{"formula": "HF on non-hydrogen-terminated diamond(100)(2×1) with symmetric dimer rows", "case": "undissociated, 0.99 molecules/nm²", "xc": "RPA@PBEsol//r²SCAN+rVV10", "remark": "not checked against measurements", "adsorption energy E_ads (negative = exothermic) [eV]": -0.06}
{"formula": "ordered Hf0.5Zr0.5O2", "sg": "Pc", "case": "tungsten replacing hafnium (WHf), overall spin moment 3 μB when the defect charge is -1, 2 μB when it is -2", "xc": "r²SCAN", "remark": "one charge is never the lowest (negative U); this method missed its lab check", "(-1/-2) level relative to the valence band maximum [eV]": 4.16, "(-1/-2) level's depth below the conduction band minimum [eV]": 0.31}
{"formula": "the aqueous cleavage of the Si-O bond of Si(OH)3-OSi(OH)3 (a cluster model of SiO2) by water (helped by HF)", "case": "3 further explicit waters, etchant at 1 mol/L, associative path", "xc": "LC-ωPBE-D3(BJ)/SMD//B3LYP-D4", "remark": "this method missed its lab check; the change with temperature is unreliable", "log10 of the per-bond transition state theory rate in s⁻¹ at 80 °C in 1 M etchant": -2.1}
{"formula": "breaking of the Si–O bond by an aqueous F⁻ ion in a Si(NH2)3-OSiH3 cluster representing silicon oxynitride", "case": "microsolvated by 3 extra waters, 1 mol/L etchant, associative route", "xc": "DLPNO-CCSD(T)/CBS//B3LYP-D4 plus ωB97M-V/SMD solvation", "remark": "this method missed its lab check", "ΔG_RC relative to isolated reactants (T = 25 °C) [kJ mol⁻¹]": 39.7, "first transition-state free energy referenced to the reactants at infinite separation (silicon–fluorine bond formation, 25 °C) [kJ mol⁻¹]": 58.7, "ΔG(separated reactants → intermediate adduct) at 25 °C [kJ mol⁻¹]": 31.6, "free energy of the second transition state (Si–O bond breaking) relative to the isolated reactants at 25 °C [kJ mol⁻¹]": 73.6, "G(product complex) − G(separated reactants) at 25 °C [kJ mol⁻¹]": 11.1}